Computed values

[DFT (r2SCAN)] NiSc2Y (space group Immm): nearest-neighbour Sc–Ni distance = 2.65 Å, nearest-neighbour Y–Ni distance = 3.03 Å
[hybrid DFT (HSE06)] (NH4)2Cd3(SO4)3(OH)2·2H2O (space group Cmc21): computed smallest direct band-gap energy Eg,dir = 5.45 eV, computed band gap with SOC = 5.42 eV
[r²SCAN+U] Cs2UCl6 (space group P-3m1): magnetization = 0.077 T
[DFT (r2SCAN)] Ge3Si (space group P-4m2): conduction-band density-of-states effective mass = 0.22 m_e, effective density of states in the conduction band at 300 K = 2.5e+18 per cm³, energy separation to the next conduction band = 0.46 eV, effective mass of holes = 0.25 m_e, hole density-of-states effective mass = 0.66 m_e, effective valence band density of states (300 K) = 1.3e+19 per cm³
[DFT (r2SCAN)] Mg3Pt12W (space group P4/mmm): average volume per atom = 15 Å³/atom
[DFT (r2SCAN)] Ca2MnN3 (space group C2/c): magnetic moment per atom = 0.0 μ_B/atom
[r²SCAN+U] FeMg14O16V (space group P4/mmm): maximum integrated spin magnetization within an atomic sphere = 3.43 μB
[DFT (r2SCAN)] Ru6Sc5Ta (space group Cmmm): real permittivity ε′ at 633 nm = 9.9, imaginary part of the dielectric function at 633 nm = 15
[DFT (r2SCAN)] IrRh2 (space group P-3m1): avg. Bader charge (Rh) = 0.04 e, avg. Bader charge (Ir) = -0.07 e
[DFT (r2SCAN)] HfCrAl6 (space group P4/mmm): D(EF) with spin-orbit interaction = 0.27 per eV per atom, cohesive energy Ec including the spin-orbit interaction = 4.16 eV atom⁻¹
[r²SCAN+rVV10] MgSb2Sr (space group P4/nmm): real permittivity ε′ at 633 nm = 5.5, imaginary part of the dielectric function at 633 nm = 2.5
[r²SCAN+rVV10] Ag2BiSbSr (space group P4/nmm): Bi quadrupolar coupling constant CQ (absolute value) = 487 MHz, position of the highest-frequency peak in the bismuth NQR spectrum = 81.1 MHz, electric field gradient Vzz at Sb = 5.43 ×10²¹ V/m², Sb-site field-gradient asymmetry parameter = 0.00, Sb quadrupolar coupling constant CQ (absolute value) = 71.3 MHz, position of the highest-frequency peak in the antimony NQR spectrum = 21.4 MHz
[DFT (r2SCAN)] CmIr2 (space group Fd-3m): net magnetisation = 6.99 μB per formula unit, magnetization = 1.49 T, spin polarisation P(EF) = 18 %
[DFT (r2SCAN)] Co7Ni9 (space group Pm-3m): magnetic moment per atom = 1.3 μ_B/atom
[DFT (r2SCAN)] NbNi4P4Ti4 (space group I4/m): Drude plasma frequency = 2.76 eV, vF,rms = 2.19 ×10⁵ m/s, ρλ = 15.5 ×10⁻¹⁶ Ω m², plasma frequency along the direction where it is lowest = 2.56 eV, maximum plasma energy ħω_p = 3.11 eV, resistivity–mean free path product along the best axis = 12.8 ×10⁻¹⁶ Ω m²
[DFT (r2SCAN)] Mg2Ni8SrY (space group R3m): density of states at the Fermi level = 0.83 per eV per atom
[r²SCAN+rVV10] BaGa2Se4 (space group I422): nearest-neighbour Ga–Se distance = 2.42 Å, nearest-neighbour Ba–Se distance = 3.37 Å
[DFT (r2SCAN)] Ag6GaSb (space group P4/mmm): mean Bader atomic volume of silver = 17.8 Å³, mean Bader atomic volume of gallium = 15.8 Å³, mean Bader atomic volume of antimony = 22.9 Å³
[r²SCAN+rVV10] C11H10F3IN2O3S (space group P-1): mean Bader atomic volume of carbon = 10.1 Å³, mean Bader atomic volume of hydrogen = 6.1 Å³, mean Bader atomic volume of oxygen = 18.3 Å³, mean Bader atomic volume of nitrogen = 13.0 Å³, mean Bader atomic volume of sulfur = 4.8 Å³, mean Bader atomic volume of iodine = 39.5 Å³
[hybrid DFT (HSE06)] C12H8O10P2W2 (space group P-1): computed energy gap = 3.6 eV
[DFT (r2SCAN)] AuF6Mg (space group C2/c): energy above hull (E_hull) = 72 meV atom⁻¹, energy of cohesion = 3.35 eV atom⁻¹, ρ_calc = 5.59 g/cc, E_form (SOC) = -2.075 eV atom⁻¹
[r²SCAN+rVV10 shifted to the HSE06 gap] CsRbSe4Y2 (space group P-6m2): static index of refraction (electronic only) = 2.25, optical permittivity ε_opt = 5.08, n at 589 nm = 2.38, birefringence in the long-wavelength limit = 0.071, birefringence (λ = 589 nm) = 0.098, νd = 12
[DFT (r2SCAN)] NbNiPd (space group Cmcm): number of 4d electrons per niobium atom in filled states = 4.3, niobium 4d band centre (filled states only, Fermi level at zero) = -2.68 eV, number of 3d electrons per nickel atom in filled states = 8.8, nickel 3d band centre (filled states only, Fermi level at zero) = -2.11 eV, number of 4d electrons per palladium atom in filled states = 9.2, palladium 4d band centre (filled states only, Fermi level at zero) = -3.53 eV
[DFT (r2SCAN)] CaAl (space group Pmmn): ρ_calc = 2.13 g/cc
[DFT (r2SCAN)] Au6Ba2SiSn (space group R-3m): electric field gradient Vzz at Ba = -2.47 ×10²¹ V/m², Ba-site field-gradient asymmetry parameter = 0.00, Ba quadrupolar coupling constant CQ (absolute value) = 14.1 MHz, position of the highest-frequency peak in the barium NQR spectrum = 7.04 MHz, electric field gradient Vzz at Sn = 1.92 ×10²¹ V/m², Sn-site field-gradient asymmetry parameter = 0.00
[DFT (r2SCAN)] HfTiInC (space group P63mc): small-sphere absorption in water over the 400–700 nm range = 15 μm²/μm³, small-sphere absorption in water over the 700–1350 nm range = 5.1 μm²/μm³
[DFT (r2SCAN)] CaSc4Al5 (space group P4/mmm): avg. Bader charge (Ca) = 1.22 e, avg. Bader charge (Sc) = 1.29 e, avg. Bader charge (Al) = -1.28 e
[DFT (r2SCAN)] Th5Pb4 (space group P63/mcm): rigidity modulus = 41.7 GPa, Young modulus = 106 GPa, negative ratio of transverse to axial strain = 0.27, ρ_calc = 11.9 g/cc, modulus of hydrostatic compression = 76.1 GPa, A^U = 0.13
[DFT (r2SCAN)] BaBeO4Ti (space group Cm): average volume per atom = 15 Å³/atom
[DFT (r2SCAN)] Sr2PtAg (space group P21/m): mean Bader atomic volume of strontium = 21.1 Å³, mean Bader atomic volume of platinum = 38.2 Å³, mean Bader atomic volume of silver = 33.8 Å³
[DFT (r2SCAN)] Al11CrLa (space group C2/m): electric field gradient Vzz at La = -6.12 ×10²¹ V/m², La-site field-gradient asymmetry parameter = 0.03, La quadrupolar coupling constant CQ (absolute value) = 30.5 MHz, position of the highest-frequency peak in the lanthanum NQR spectrum = 6.53 MHz, electric field gradient Vzz at Cr = 1.10 ×10²¹ V/m², Cr-site field-gradient asymmetry parameter = 0.12
[hybrid DFT (HSE06)] FHIn (space group C2/m): computed energy gap = 0.0 eV